Computed values

With r2SCAN, we obtain for BiGeF7 [P21] (remark: without LO-TO splitting) a top optical phonon of 655 cm⁻¹. With r2SCAN+rVV10, we obtain for Ba4Bi3 [I-43d] a states at Fermi level with spin-orbit coupling of 0.56 per eV per atom. Calculations on Cs2TeI6 [Fm-3m, No. 225] with HSE06 with spin–orbit coupling yield a undoped conductivity over relaxation time (900 K) of 0.00099 ×10¹⁸ per Ω m s. With r2SCAN+rVV10, we obtain for SrY2Se4 [Cmcm, No. 63] (300 K) a cubic forces at classical thermal displacements percent of harmonic of 19, a four phonon percent of heat carrying phonons scattering of 20 and a tunnelling percent of conductivity of 11.